PBEsol gives Si substituting for Al (site 1 of 2) in Ga2Al2AsSb3 in R3m (1 in 8) (remark: doubtful) an electronic density of states near the Fermi level (within about 0.4 eV) of 0.104 states/eV per atom.
PBEsol gives a Fe dopant on a W site (Fe$_\text{W}$) in TiWAl$_{6}$ in No. 123 (1 out of 4) an electronic density of states near the Fermi level (within about 0.4 eV) of 0.329 states/eV per atom, a spin polarisation in the vicinity of the Fermi level of -13.45 %, a net spin magnetisation per cell of 2.101 μ_B and a largest single-site spin moment (m$_{max}$) of 1.803 μ_B.
rVV10 gives a Br dopant on an O site (Br$_\text{O}$) (next to 2 Ta and 1 W) in TaWO$_{4}$ in No. 65 (x_Br = 25%) an electronic density of states near the Fermi level (within about 0.4 eV) of 0.434 states/eV per atom.
optB88-vdW gives IrPdSi$_{2}$ in No. 25 an electronic density of states near the Fermi level (within about 0.4 eV) of 0.300 states/eV per atom.
r2SCAN predicts that Cu substituting for Ni in NiAl3 in P-6m2 (25% Cu) has an electronic density of states near the Fermi level (within about 0.4 eV) of 0.394 states/eV per atom.
AM05 gives a neutral Al vacancy defect (Vac$_\text{Al}$) in WAlBi in No. 107 (supercell of 27 atoms) an electronic density of states near the Fermi level (within about 0.4 eV) of 0.468 states/eV per atom.
PBE gives a neutral O interstitial (O$_\text{i}$) in Sr$_{2}$CuAsO$_{6}$ in No. 225 (supercell of 40 atoms) an electronic density of states near the Fermi level (within about 0.4 eV) of 0.411 states/eV per atom.
r2SCAN predicts that a neutral Ta vacancy defect (Vac$_\text{Ta}$) in Ta$_{2}$Si in No. 140 (supercell of 24 atoms) has an electronic density of states near the Fermi level (within about 0.4 eV) of 0.528 states/eV per atom.
PBE+D3(BJ) gives Mo₃ReS₅Se₃ in Pm, monoclinic an electronic density of states near the Fermi level (within about 0.4 eV) of 0.253 states/eV per atom.
PBE predicts that Ag$_{2}$InSn in No. 123 has an electronic density of states near the Fermi level (within about 0.4 eV) of 0.364 states/eV per atom.
PBE gives a Pb dopant on a Bi site (Pb$_\text{Bi}$) in Li$_{2}$MgBi in No. 123 (1 out of 8) (remark: doubtful) an electronic density of states near the Fermi level (within about 0.4 eV) of 0.295 states/eV per atom.
PBEsol+U predicts that neutral O in an interstitial position (O$_\text{i}$) in Mo$_{3}$CrN$_{4}$ in No. 164 (supercell of 32 atoms) has an electronic density of states near the Fermi level (within about 0.4 eV) of 0.338 states/eV per atom, a spin polarisation in the vicinity of the Fermi level of -9.50 %, a net spin magnetisation per cell of 8.463 μ_B and a largest single-site spin moment (m$_{max}$) of 3.008 μ_B.
PBE gives Fe substituting for Ni (site 1 of 2) in CoNi3Si8 in Cmmm (1 in 6) an electronic density of states near the Fermi level (within about 0.4 eV) of 0.219 states/eV per atom.
r2SCAN predicts that TaN in No. 164 has an electronic density of states near the Fermi level (within about 0.4 eV) of 0.247 states/eV per atom.
PBEsol gives a Pb dopant on an As site (Pb$_\text{As}$) in Ba$_{3}$LaAs$_{2}$ in No. 12 (1 out of 10) an electronic density of states near the Fermi level (within about 0.4 eV) of 0.764 states/eV per atom.
r2SCAN gives C14 YOs$_{2}$ an electronic density of states near the Fermi level (within about 0.4 eV) of 0.866 states/eV per atom.